compound  space group  functional  result
Mg₆NiCu₅  Immm, #71  r²SCAN  interband ε2 (3 eV) 5.4; interband ε2 (5 eV) 3.5
Nb2IrB2  P4/mbm  r²SCAN  interband ε2 (0.5 eV) 47; interband ε2 (0.75 eV) 41; interband ε2 (1 eV) 35; interband ε2 (1.25 eV) 22; interband ε2 (1.5 eV) 20; interband ε2 (2 eV) 22
Zr₃Al₃C  Fd-3m, #227  r²SCAN  interband ε2 (0.5 eV) 77; interband ε2 (0.75 eV) 39; interband ε2 (1 eV) 32; interband ε2 (1.25 eV) 26; interband ε2 (1.5 eV) 18; interband ε2 (2 eV) 17
Mg₃Ag₅In  P6₃/mcm, #193  r²SCAN  interband ε2 (0.5 eV) 102; interband ε2 (0.75 eV) 50; interband ε2 (1 eV) 37; interband ε2 (1.25 eV) 36; interband ε2 (1.5 eV) 35; interband ε2 (2 eV) 18
Y₂Ni₃PtGa₄  P-4m2, #115  r²SCAN  interband ε2 (0.5 eV) 95; interband ε2 (0.75 eV) 61; interband ε2 (1 eV) 39; interband ε2 (1.25 eV) 24; interband ε2 (1.5 eV) 17; interband ε2 (2 eV) 13
Ca7In3N2  Cmmm  r²SCAN  interband ε2 (3 eV) 12; interband ε2 (5 eV) 4.5
RhPdSn₂  Pmc2₁, #26  r²SCAN  interband ε2 (0.5 eV) 44; interband ε2 (0.75 eV) 30; interband ε2 (1 eV) 33; interband ε2 (1.25 eV) 26; interband ε2 (1.5 eV) 26; interband ε2 (2 eV) 20
AgNb₂Se₄  P3m1, #156  r2SCAN+rVV10  interband ε2 (0.5 eV) 0.10; interband ε2 (0.75 eV) 0.08; interband ε2 (1 eV) 2.6; interband ε2 (1.25 eV) 5.3; interband ε2 (1.5 eV) 4.8; interband ε2 (2 eV) 3.9
Cu₂Ag₂AuZn₂  C2/m, #12  r²SCAN  interband ε2 (3 eV) 8.0; interband ε2 (5 eV) 4.0
Mg₃Ag₁₃  P4mm, #99  r²SCAN  interband ε2 (3 eV) 4.7; interband ε2 (5 eV) 3.6
CaIr₂AlSi  P4/nmm, #129  r²SCAN  interband ε2 (0.5 eV) 44; interband ε2 (0.75 eV) 43; interband ε2 (1 eV) 32; interband ε2 (1.25 eV) 23; interband ε2 (1.5 eV) 20; interband ε2 (2 eV) 19
DyNiGe3  Cmmm  r²SCAN  interband ε2 (0.5 eV) 31; interband ε2 (0.75 eV) 27; interband ε2 (1 eV) 21; interband ε2 (1.25 eV) 27; interband ε2 (1.5 eV) 24; interband ε2 (2 eV) 22
CaCu2Zn10  Fmmm  r²SCAN  interband ε2 (3 eV) 12; interband ε2 (5 eV) 4.6
Mo₃IrB₃  Cmcm, #63  r²SCAN  interband ε2 (3 eV) 18; interband ε2 (5 eV) 12
TaVNi  Imma, #74  r²SCAN  interband ε2 (3 eV) 21; interband ε2 (5 eV) 11
SrAgAu  P-6m2  r²SCAN  interband ε2 (0.5 eV) 44; interband ε2 (0.75 eV) 19; interband ε2 (1 eV) 6.8; interband ε2 (1.25 eV) 5.9; interband ε2 (1.5 eV) 13; interband ε2 (2 eV) 14
Mg₂ZnSi  Amm2, #38  r²SCAN  interband ε2 (0.5 eV) 14; interband ε2 (0.75 eV) 10; interband ε2 (1 eV) 9.2; interband ε2 (1.25 eV) 7.9; interband ε2 (1.5 eV) 8.4; interband ε2 (2 eV) 21
KYCu₂P₂  P-3m1, #164  r²SCAN  interband ε2 (3 eV) 8.1; interband ε2 (5 eV) 6.4
Pd7InTe2  I4/mmm  r²SCAN  interband ε2 (3 eV) 8.5; interband ε2 (5 eV) 5.4
Mg₃Ag₁₂Al  P4/mmm, #123  r²SCAN  interband ε2 (3 eV) 6.4; interband ε2 (5 eV) 3.4
LaY3Au4  R-3m  r²SCAN  interband ε2 (3 eV) 4.9; interband ε2 (5 eV) 7.3
SrNi4Sb2  R-3m  r²SCAN  interband ε2 (0.5 eV) 41; interband ε2 (0.75 eV) 34; interband ε2 (1 eV) 35; interband ε2 (1.25 eV) 22; interband ε2 (1.5 eV) 19; interband ε2 (2 eV) 11
CaHfCu10  Pmmm  r²SCAN  interband ε2 (3 eV) 8.8; interband ε2 (5 eV) 5.6
Y4S3  R-3m  r2SCAN+rVV10  interband ε2 (3 eV) 2.7; interband ε2 (5 eV) 3.3
ordered Mg₂.₅Zn₂.₅Pd  Immm, #71  r²SCAN  interband ε2 (3 eV) 9.9; interband ε2 (5 eV) 3.0
WRhPdPt  P4mm, #99  r²SCAN  interband ε2 (3 eV) 20; interband ε2 (5 eV) 7.3
Mg₂Zn₃Ga₂  C2/m, #12  r²SCAN  interband ε2 (0.5 eV) 59; interband ε2 (0.75 eV) 45; interband ε2 (1 eV) 46; interband ε2 (1.25 eV) 52; interband ε2 (1.5 eV) 39; interband ε2 (2 eV) 27
TiNbSe₄  P2/m, #10  r2SCAN+rVV10  interband ε2 (3 eV) 6.7; interband ε2 (5 eV) 11
LaY₃B₂₄  Pmmm, #47  r²SCAN  interband ε2 (0.5 eV) 13; interband ε2 (0.75 eV) 3.6; interband ε2 (1 eV) 1.7; interband ε2 (1.25 eV) 1.2; interband ε2 (1.5 eV) 0.86; interband ε2 (2 eV) 0.83
Fe₃ZnAl₄  P4/mmm, #123  r²SCAN  interband ε2 (0.5 eV) 36; interband ε2 (0.75 eV) 39; interband ε2 (1 eV) 32; interband ε2 (1.25 eV) 27; interband ε2 (1.5 eV) 26; interband ε2 (2 eV) 24
BaPdZn2  R3m  r²SCAN  interband ε2 (0.5 eV) 53; interband ε2 (0.75 eV) 33; interband ε2 (1 eV) 25; interband ε2 (1.25 eV) 19; interband ε2 (1.5 eV) 12; interband ε2 (2 eV) 9.1
Hf₂Pd₉Cu  P4/mmm, #123  r²SCAN  interband ε2 (0.5 eV) 39; interband ε2 (0.75 eV) 38; interband ε2 (1 eV) 19; interband ε2 (1.25 eV) 15; interband ε2 (1.5 eV) 16; interband ε2 (2 eV) 28